Calculated properties

## Cu3CoPt2Ti2 (Pm, monoclinic)
PBEsol results
volume: 13.0 Å³ per atom

## BaCoO2 (P3121), neutral Co vacancy, 36-atom cell
r2SCAN results
theoretical widest gap near the Fermi level: 0.208 eV

## ordered GaP0.75As0.25 (Cc, monoclinic), neutral Ga on the P site (Ga_P) (site 1 of 3), periodic cell with 32 atoms
PBEsol results
theoretical gap between filled and empty levels: 0.000 eV

## (001) rock-salt InAs surface, thickness t = 11.3 Å
HSE06 results
theoretical band gap: 0.00 eV
observed: bulk InAs (sphalerite, F-43m): band gap = 0.36 eV (at Γ)

## (10-11) BiSnAg surface (R-3m, rhombohedral), thickness t = 11.5 Å
r2SCAN+SOC results
work function: 4.39 eV

## LaSrO4 (Cm, monoclinic)
HSE06 results
theoretical band gap: 0.00 eV

## Cu3AuCa2Ge4 (P-4m2, tetragonal)
r2SCAN results
lattice constant a: 4.186 Å
lattice constant c: 10.28 Å

## (100) AlGaZn2Ca surface (I-4m2, tetragonal), thickness t = 6.1 Å
EV93 results
density of states within about 0.2 eV of the Fermi level: 0.561 states/eV per atom

## ZnCu2SiSe3Te (Cm, monoclinic), neutral Cu on the Te site (Cu_Te), 32-atom cell, chemical potentials of the pure elements
mBEEF results
remark: doubtful: it includes the strain energy of another functional's geometry
formation energy: 2.65 eV

## LuOBr (R-3m, rhombohedral), free-standing 2D crystal, thickness of 2 layers
optB88-vdW results
hole mass (harmonic mean over directions): 1.238 m_e

## LiOH (Ama2, orthorhombic)
HSE06 results
lattice constant a: 5.078 Å
lattice constant b: 4.281 Å
lattice constant c: 4.261 Å
density: 1.717 g/cm³
mean distance to the nearest neighbour: 1.303 Å
mean distance from O to its nearest neighbour: 0.970 Å
observed: LiOH (P4/nmm): density = 1430 kg/m³

## (100) AgLaMgSi2 surface (I-4m2, tetragonal), thickness t = 8.5 Å
PET-OMAD-S (machine-learned potential) results
surface energy: 1.11 J/m²